## aluminum–silver neutral-atom pair in isolation, putative electronic ground state
scalar-relativistic r2SCAN results
ε_HOMO(R = 0.5 Å): -6.18 eV
ε_HOMO(R = 0.6 Å): -6.55 eV
ε_HOMO(R = 0.7 Å): -5.65 eV
ε_HOMO(R = 0.8 Å): -4.84 eV
ε_HOMO(R = 0.9 Å): -5.11 eV
ε_HOMO(R = 1 Å): -4.60 eV

## silicon (100) surface in the 2×1 reconstruction with one hydrogen atom bonded to each dimer atom, P atom (in Cl2P; bonded to 2 Cl, and to Si of the surface) of reacted PCl3 (split into Cl2P (on Si) and Cl (on Si)), adsorbate coverage of 0.85 per nm²
PBEsol ΔSCF on r2SCAN+rVV10 geometries results
remark: not checked against measurements; other products may be lower; less sure, as electrons probably drifted into a level that the hole pulls down
P 2p3/2 XPS peak shift in binding energy, referenced to P with 3 bonded Cl neighbours in PCl3 vapour: -3.60 eV